Simulation summary

When TiO2 (anatase, I41/amd) at ambient pressure is measured, the smallest direct gap is 3.5 eV. According to PBEsol, baddeleyite-type TiO2 (under 12 GPa) has a calculated smallest direct gap of 2.320 eV.